DFT results

We ran PET-OMat-S (machine-learned potential) on AuCu₄In (F-43m) and found that its compression modulus is 112 GPa.
When MgVGe (P4/nmm) is calculated with vdW-DF3-opt1, the atomic volume is 16 Å³/atom.
When SrAgSCl (P4/nmm) (-2.4% uniaxial strain along [001]) is calculated with r2SCAN+D3(BJ)-ATM, the E_strain is 1.647 meV per atom and the uniaxial stress (+ tensile, − compressive) is -0.943 GPa.
We ran DFT-HSE06 on TiPtSi (P6₃mc) (cell parameters taken from TiCoSi) and found that its computed energy band gap is 0.0 eV.
When SbTe₂Se₃ (Pm) is calculated with DFT-r2SCAN, the heat of formation is 0.0 eV/atom.
When ordered Cs₀.₂₅K₀.₇₅Cl (Cmmm) is calculated with DFT-HSE06, the computed energy band gap is 6.2 eV.
We ran DFT-PBEsol on SrPbBrCl₃ (Pmm2) (remark: doubtful) and found that its hole conductivity effective mass (directional harmonic mean) is 1.385 m_e.
We ran DFT-PBEsol on TiAgGa (Amm2) and found that its heat of formation is -0.2 eV/atom.
When BaAg2SnS2Se2 (C2) (-2% biaxial strain in the (001) plane) is calculated with DFT-r2SCAN (remark: without LO-TO splitting), the highest phonon wavenumber at q = 0 (without LO–TO splitting) is 339 1/cm.
We ran rVV10 on TiSnPtS₆ (R3) (at 6 GPa) and found that its atomic volume is 19 Å³/atom.
When Hg₂Mg₄SeTe₅ (P3m1) (+1.6% strain applied along the [11-20] axis) is calculated with PET-OMat-S (machine-learned potential), the E_strain is 0.886 meV per atom and the uniaxial stress (+ tensile, − compressive) is 0.524 GPa.
We ran r2SCAN+D3(BJ) on VZnBr4 (C2/m) (on the lattice of VCdBr4) and found that its maximum site-projected spin moment is 2.701 Bohr magnetons.
When HfTa₃Nb₂C₆ (P3m1) is calculated with DFT-r2SCAN, the unit-cell edge length a is 3.180 Å, the lattice parameter c is 15.57 Å, the density ρ is 11.93 g/cm^3 and the average nearest-neighbor distance is 2.239 Å.
When NbOI₂ (C2/m) is calculated with rVV10 (remark: doubtful), the hole conductivity effective mass (directional harmonic mean) is 2.208 m_e.
We ran DFT-PBEsol on ordered InP₀.₂₅As₀.₂₅Sb₀.₅ (R3m) (remark: metallic, and in good metals electrons carry most of the heat; the lattice part leaves out scattering by electrons, so may be too high) and found that its min. optical phonon freq. at Γ (imag. as negative) is 27.76 1/cm, its directionally averaged lattice thermal conductivity κL at room temperature is 7.602 W m⁻¹ K⁻¹, its κL (⊥ c, 300 K) is 8.687 W m⁻¹ K⁻¹ and its orientation-averaged phonon thermal conductivity at room temperature for isotopically pure material is 7.624 W m⁻¹ K⁻¹.
When CuAu-ordered In₀.₅Ga₀.₅P (P-4m2) (superlattice period 1 + 1) is calculated with PET-OMAD-S (machine-learned potential), the directionally averaged lattice thermal conductivity κL at room temperature is 48.10 W m⁻¹ K⁻¹, the κL (⊥ c, 300 K) is 50.95 W m⁻¹ K⁻¹, the κL,c(300 K) is 42.40 W m⁻¹ K⁻¹ and the orientation-averaged phonon thermal conductivity at room temperature for isotopically pure material is 49.58 W m⁻¹ K⁻¹.
We ran DFT-HSE06 on PbSiS₄ (I-4) and found that its computed energy band gap is 2.1 eV.
When wolframite-type InVO₄ (P2/c) (biaxially strained by +3% in the (001) plane) is calculated with DD-RSH-CAM, the computed energy band gap is 4.0 eV.
When Sc₂MoB₆ (P6/mmm) is calculated with PET-OMAD-S (machine-learned potential), the Voigt–Reuss–Hill shear modulus is 201.1 GPa, the VRH Young's modulus is 458.2 GPa, the elastic constant C11 is 532.1 GPa, the elastic constant C12 is 26.76 GPa, the elastic constant C13 is 121.4 GPa and the elastic constant C33 is 320.2 GPa.
When AgSbO₂ (C2/c) is calculated with DFT-PBEsol, the min. optical phonon freq. at Γ (imag. as negative) is 36.42 1/cm.
When FeAlGe (P4/nmm) (+6.75% [110]/[001] shear strain) is calculated with LAK, the electronic density of states near the Fermi level (within about 0.2 eV) is 0.475 states/eV per atom.
We ran MN15 on KIrO₂ (P6₃/mmc) and found that its computed energy band gap is 5.3 eV.
When NbZr2CN2 (I4mm) is calculated with rMS-RPBEl, the electronic density of states near the Fermi level (within about 0.2 eV) is 0.312 states/eV per atom.
We ran GLLB-SC on ordered W₀.₇₅Mo₀.₂₅S₁.₂₅Se₀.₇₅ (P3m1) and found that its computed direct band gap is 1.385 eV.
When Ti4CuAg (P4/mmm) is calculated with DFT-PBEsol, the electronic density of states near the Fermi level (within about 0.2 eV) is 0.628 states/eV per atom.
We ran DFT-PBEsol on BAl₃P₂As₂ (Pmm2) and found that its heat of formation is -0.3 eV/atom.
We ran PET-OMat-S (machine-learned potential) on GaSc2BP4 (Pm) and found that its compression modulus is 74 GPa.
We ran HISS on Y₂ZnIn (P4/mmm) (+1.2% strain applied along the [001] axis) and found that its min. optical phonon freq. at Γ (imag. as negative) is 105.7 1/cm.
When ordered Cd₀.₅Zn₀.₅S₀.₇₅Te₀.₂₅ (P3m1) is calculated with DFT-HSE06, the electron band mass is 0.15 m_e.
When V₃Se₂ (I4/mmm) is calculated with rVV10, the atomic volume is 17 Å³/atom.
We ran mBEEF on Zr₂InC (R3m) and found that its atomic volume is 18 Å³/atom.
We ran DFT-HSE06 on K₂CaH₃F (Immm) (biaxially strained by +0.5% in the (001) plane) and found that its min. optical phonon freq. at Γ (imag. as negative) is 60.65 1/cm.